Calculated properties

[r2SCAN] intermetallic Sc4Ga6Al7 (#229) (remark: metallic, and in good metals electrons carry most of the heat): ratio of bulk modulus to shear modulus = 2.64, compressional wave velocity = 5.45 km/s, transverse speed of sound = 2.73 km/s, Debye sound velocity vD = 3.07 km/s, Debye temperature (ΘD) = 353 K, amorphous limit of the lattice thermal conductivity = 0.91 W/m-K
[r2SCAN] intermetallic ZrRh5In4 (#123): bare conduction-electron plasma energy Ep = 3.66 eV, minimum Drude plasma frequency over polarization directions = 2.64 eV, position of the lowest plasmon resonance = 12.46 eV, fraction of incident sunlight absorbed by an opaque specimen = 48 %, visible light transmission (VLT) through a 10 nm film = 30 %, hyperbolic spectral bandwidth Δ(ħω) = 0.00 eV
[r2SCAN+rVV10] C7H8O4 (P21/c): Bader volume averaged over C sites = 7.2 Å³, Bader volume averaged over H sites = 6.6 Å³, Bader volume averaged over O sites = 15.6 Å³
[r2SCAN] Sr3Zn2In2Ge4 (P-3m1): interband ε2 at 0.5 eV = 4.0, interband ε2 at 0.75 eV = 1.6, interband ε2 at 1 eV = 1.7, interband ε2 at 1.25 eV = 9.4, interband ε2 at 1.5 eV = 19, interband ε2 at 2 eV = 25
[r2SCAN] ScRuRhSb (scandium ruthenium rhodium antimonide) (#216): ΔHf = -0.70 eV per atom
[r2SCAN] LaMgNi2P2 (P-3m1) (remark: metallic, and in good metals electrons carry most of the heat): ratio of bulk modulus to shear modulus = 2.07, compressional wave velocity = 5.62 km/s, transverse speed of sound = 3.04 km/s, Debye sound velocity vD = 3.40 km/s, Debye temperature (ΘD) = 401 K, amorphous limit of the lattice thermal conductivity = 1.0 W/m-K
[r2SCAN+rVV10] C12H14N2O2S4 (#14): principal EFG component Vzz at the O site = -14.4 ×10²¹ V/m², O-site field-gradient asymmetry parameter = 0.09, abs(CQ) for O = 8.89 MHz, highest-frequency O NQR line = 2.66 MHz, principal EFG component Vzz at the N site = -6.21 ×10²¹ V/m², N-site field-gradient asymmetry parameter = 0.15
[r2SCAN] rhombohedral Ni3C: real permittivity ε′ at 633 nm = -3.2, ε2 at 633 nm = 17